Simulation summary

* SnBi4S7 (P-3m1, no. 164), Cl at the S position (site 2 of 4), substitution level 1/21: DFT (LDA) (remark: doubtful: it includes the strain energy of another functional's geometry) ΔE_sub -0.39 eV
* Ca2Cu4Zn3Al (P-4m2, no. 115), neutral Zn vacancy defect (5-fold site), 30-site supercell, all Δμ = 0 relative to the elemental phases: WC (remark: doubtful: it includes the strain energy of another functional's geometry) formation energy E_f 1.33 eV
* V2WMoTe8 (P3m1, no. 156), Ta at the Mo position, substitution level 1/4: TM (remark: doubtful: the moment doesn't fit the electron count, so bands are partly filled on this k-mesh) total magnetization of the cell 7.249 μB, largest local spin magnetic moment μ_spin 0.989 μB
* Ba6AlGa3Ge2Si2 (P1, no. 1): MACE-MPA-0 (machine-learned potential) E_form -0.49 eV per atom
* MgCu3Ga2 (P6_3/mmc, no. 194), (10-10) surface plane, 7.2 Å thick film: HISS work function Φ 4.29 eV
* Ti2Nb4N3 (Cm, no. 8), W at the Nb position (site 3 of 3), substitution level 1/12: vdW-DF3-opt1 (remark: doubtful: it includes the strain energy of another functional's geometry) ΔE_sub 0.81 eV
* B8 AlAs, Ta at the Al position, substitution level 1/18: optB88-vdW (remark: doubtful: it includes the strain energy of another functional's geometry) ΔE_sub 0.45 eV
* ZrHfO4 (I4_1/a, no. 88): MACE-MPA-0 (machine-learned potential) c11 450.0 GPa, c12 114.6 GPa, c13 58.74 GPa, c33 269.8 GPa, c44 -6.62 GPa
* Sc2VAsO8 (I-4m2, no. 119): DFT-HSE06 Debye temperature derived from elastic moduli 579.3 K
* hexagonal ZnS, Ni at the Zn position, substitution level 1/18: DFT-r2SCAN unit cell dimension a 3.801 angstrom, c 6.221 angstrom, average distance from the dopant site to its 4 nearest neighbors 2.279 angstrom, change in cell volume per atom -0.579 %
* SnSSe (C2, no. 5), neutral Sn vacancy defect, 36-site supercell, all Δμ = 0 relative to the elemental phases: DFT-PBEsol formation energy E_f 2.09 eV
* Ta2O5 (Cmmm, no. 65), Ag at the Ta position, substitution level 1/8: DFT-HSE06 (remark: doubtful: it includes the strain energy of another functional's geometry) ΔE_sub 15.97 eV
* Ti6RuSi11 (P1), middle pair: DFT-r2SCAN density of electronic states g(E) within roughly 0.4 eV on either side of the Fermi level 0.451 states/eV per atom, pair binding energy (negative = bound) -0.563 eV
* ZrAu2Ga (Fm-3m, no. 225), (110) surface plane, 7.0 Å thick film: DFT-PBEsol surface energy γ 1.31 J/m²
* Hf5ZrTi2N4 (P1, no. 1), B at the N position (next to 3 Hf, 2 Ti and 1 Zr), substitution level 1/12: BEEF-vdW (remark: doubtful: it includes the strain energy of another functional's geometry) ΔE_sub 2.31 eV
* BaZn2AsSb (P4/nmm, no. 129), (100) surface plane, 9.7 Å thick film: mBEEF (remark: doubtful: it includes the strain energy of another functional's geometry) surface energy γ 0.45 J/m²
* GaAlS3 (Cmc2_1, no. 36): HSE06+D3(BJ) computed widest band gap in the vicinity of the Fermi level 3.503 eV, computed electronic gap between occupied and empty levels 3.503 eV
* Co2Pt3Ni (P4/mmm): SevenNet-l3i5 (machine-learned potential) incompressibility 226 GPa
* HfNiSi (R-3m, no. 166), neutral antisite Hf on the Ni sublattice (7-fold site), calculated in a cell of 36 atoms: r2SCAN+rVV10 computed electronic gap between occupied and empty levels 0.075 eV
* Hf5AlPb2 (I4/mcm, no. 140), (101) surface plane, 9.8 Å thick film: DFT-r2SCAN work function Φ 3.75 eV
* Lu5Ir2 (C2/c, no. 15), (110) surface plane, 11.6 Å thick film: r2SCAN+SOC density of electronic states g(E) within roughly 0.2 eV on either side of the Fermi level 0.752 states/eV per atom
* Ti2CoIn (C2/m, no. 12), (110) surface plane, 9.0 Å thick film: r2SCAN+rVV10 density of electronic states g(E) within roughly 0.2 eV on either side of the Fermi level 0.737 states/eV per atom
* 1T-SiTe2, Mn at the Si position, substitution level 1/9: rVV10 (remark: doubtful) density of electronic states g(E) within roughly 0.4 eV on either side of the Fermi level 0.501 states/eV per atom, total magnetization of the cell 2.541 μB
* Hf2Pt2Se5Te3 (Pm), neutral Te vacancy (site 3 of 3), 24-atom cell, from the pure elements: r2SCAN+D3(BJ)+SOC (remark: doubtful: it includes the strain energy of another functional's geometry) formation energy E_f 1.78 eV